Calculated properties

With r2SCAN, we obtain for Co₂NiGa₃ (P4/mmm, no. 123) (remark: doubtful) a longest Ga–neighbour distance in the first coordination sphere of 3.100 Å. With r2SCAN, we obtain for InGaSbAs (Cm) (at 1.5 GPa) a longest Ga–neighbour distance in the first coordination sphere of 2.694 Å and a volume change of -2.578 %. Calculations on ordered Sc₃Al₀.₅Ga₀.₅O (Fmmm, no. 69) (uniaxially strained by -0.5% along [010]) with r2SCAN yield a longest Ga–neighbour distance in the first coordination sphere of 3.288 Å and an average lateral strain of 0.135 %. With PBEsol, we obtain for ordered NaGaSe₀.₅Te₁.₅ (Fmm2, no. 42) ((010) biaxial strain, ε = -1.2%) a longest Ga–neighbour distance in the first coordination sphere of 2.648 Å and a relative change in the (010) interplanar spacing of 0.738 %. Calculations on ordered In₀.₆Ga₀.₄As₀.₆Sb₀.₄ (Imm2, no. 44) (uniaxially strained by +1.5% along [010]) with r2SCAN yield a longest Ga–neighbour distance in the first coordination sphere of 2.660 Å and an average lateral strain of -0.389 %. Calculations on Ca₂Ga₂O₅ (Ima2, no. 46) (uniaxially strained by +1.2% along [010]) with r2SCAN yield a longest Ga–neighbour distance in the first coordination sphere of 2.094 Å and an average lateral strain of -0.376 %. With PBEsol, we obtain for ordered Ga₀.₅Al₀.₅P₀.₅As₀.₅ (Pmm2, no. 25) ((100) biaxial strain, ε = +0.75%) a longest Ga–neighbour distance in the first coordination sphere of 2.450 Å and a relative change in the (100) interplanar spacing of -0.430 %. With r2SCAN, we obtain for Ga2AlN2P (Imm2) (+1% biaxial strain in the (010) plane) a longest Ga–neighbour distance in the first coordination sphere of 2.043 Å and a relative change in the (010) interplanar spacing of -0.517 %. With r2SCAN, we obtain for CaIrGaSn (Cmc2₁, no. 36) (pressure: 1 GPa) (remark: doubtful) a longest Ga–neighbour distance in the first coordination sphere of 3.231 Å. Calculations on Cr4Fe2AlGa (Pmmn) (-3% biaxial strain in the (010) plane) with r2SCAN yield a longest Ga–neighbour distance in the first coordination sphere of 2.771 Å and a relative change in the (010) interplanar spacing of 2.017 %. With r2SCAN, we obtain for LaPtPd₂Ga₂ (Cmmm, no. 65) a longest Ga–neighbour distance in the first coordination sphere of 2.579 Å. Calculations on LiAgCu₄Ga₂S₈ (Amm2, no. 38) ((010) biaxial strain, ε = -1%) with r2SCAN yield a longest Ga–neighbour distance in the first coordination sphere of 2.297 Å and a relative change in the (010) interplanar spacing of 1.043 %. With r2SCAN, we obtain for Sc₃Pt₂Ga (Immm, no. 71) ((010) biaxial strain, ε = -1%) a longest Ga–neighbour distance in the first coordination sphere of 3.517 Å and a relative change in the (010) interplanar spacing of 1.197 %. With r2SCAN, we obtain for Tl₃GaAlSb₅ (Imm2, no. 44) ((010) biaxial strain, ε = -0.8%) a longest Ga–neighbour distance in the first coordination sphere of 2.705 Å and a relative change in the (010) interplanar spacing of 0.582 %. Calculations on InGa₃Al₂As₂Sb₄ (P1, no. 1) (uniaxially strained by -1% along [010]) with HSE06 yield a longest Ga–neighbour distance in the first coordination sphere of 2.678 Å and an average lateral strain of 0.138 %. With r2SCAN, we obtain for Ni₃HgAlGa (Pmmm, no. 47) ((001) biaxial strain, ε = +0.5%) a longest Ga–neighbour distance in the first coordination sphere of 2.513 Å and a relative change in the (001) interplanar spacing of -0.616 %.